| Compound | Space group | Case | Functional | Remark | E_vac − E_CBM [eV] | lab value |
|---|---|---|---|---|---|---|
| Si2CGe(110) slab | I-42d | 8.8 Å slab | LAK | - | 4.77 | - |
| In6TeSe3S2 | - | 2D sheet | PBE+D4 | doubtful | 4.40 | - |
| Zn4SSe2Te(11-20) slab | P3m1 | 4.0 Å slab | LDA | - | 3.01 | - |
| ZnGeN2(11-20) slab | R3m | 6.4 Å slab | PBE | - | 4.89 | - |
| GaTe | - | 2D sheet | LDA | - | 3.54 | - |
| InBr(010) slab | Cmcm | 6.0 Å slab | HSE06 | - | 2.26 | - |
| chalcopyrite-type CuInTe2(110) slab | - | 4.3 Å slab | PBE | - | 3.73 | - |
| ilmenite NaSbO3(10-11) slab | R-3 | 9.0 Å slab | PBE | - | 4.41 | - |
| HfO2 | P42/nmc | (100) surface, 8.9 Å film | PBE | - | 1.78 | HfO2 (phase not stated): electron affinity = 2.7 eV |
| Hg2MgSTe2(100) slab | Imm2 | 6.7 Å slab | PBE | - | 4.31 | - |
| GeBi2Se2Te2 | R3m | 2D sheet, 1 ML | r2SCAN+rVV10 | doubtful | 4.38 | - |
| TlBiCl4 | Cmmm | (010) surface, 5.1 Å film | PBEsol | - | 4.26 | - |
| zincblende AlP(110) slab | - | 9.7 Å slab | r2SCAN | - | 4.69 | - |
| NaAgH2F4(010) slab | C2/m | 5.3 Å slab | PBEsol | - | 2.92 | - |
| AuAlO2(11-20) slab | R-3m | 8.7 Å slab | PBEsol | - | 3.96 | - |
| α-ZnCl2(110) slab | - | 10.3 Å slab | HSE06@PBE | - | 3.71 | - |
| thortveitite (Sc2Si2O7) | C2/m | (110) surface, 15.2 Å film | HSE06 | - | 2.24 | - |
| ordered Mg0.5Zn0.5O(11-20) slab | P3m1 | 6.5 Å slab | PBEsol+D3(BJ) | - | 3.34 | - |
| Hf3ZrSSe7 | Cm | 2D sheet, 1 ML | PBE+D3(BJ) | - | 5.08 | - |
| Bi3SbSeSTe4 | - | 2D sheet | revPBE | doubtful | 4.22 | - |
| HfSTe | P3m1 | sheet, 1 layer | rev-vdW-DF2 | doubtful | 4.69 | - |
| LiSbO2 | P4mm | sheet, 1 layer | PBE0@PBE | doubtful | 2.61 | - |
| SnSSe | P2/m | 2D sheet, 2-layer | HSE06@PBE | - | 5.14 | - |
| zincblende CuCl(110) slab | - | 5.7 Å slab | PBE | - | 3.84 | - |